Calculated properties

Compound & System & Theory & Remark & Result \\
\hline
the gas-phase ligand exchange SiHF3 + SiH4 → SiH2F2 + SiH3F & - & transition-state theory with Eckart tunneling on CCSD(T)//ωB97X-D3(BJ) & not checked against measurements & log₁₀ of the second-order rate constant (cm³ molecule⁻¹ s⁻¹) in the infinite-pressure limit at 100 °C -39.5; log₁₀ of the second-order rate constant (cm³ molecule⁻¹ s⁻¹) in the infinite-pressure limit at 200 °C -33.8; log₁₀ of the second-order rate constant (cm³ molecule⁻¹ s⁻¹) in the infinite-pressure limit at 300 °C -30.1; log₁₀ of the second-order rate constant (cm³ molecule⁻¹ s⁻¹) in the infinite-pressure limit at 400 °C -27.5 \\
lead-doped Si$_3$Ge (P-4m2) with [Pb_Ge] = 1.5×10²¹ cm⁻³ (12.5% of that sublattice) & ordered alloy, periodic array of neutral dopants, at the undoped r2SCAN lattice, site symmetry -42m & r²SCAN & not checked against measurements & average bond length around Pb 2.571 Å; Pb displacement from the substitutional site 0.00 Å; average bond length of the replaced host atom before doping 2.396 Å \\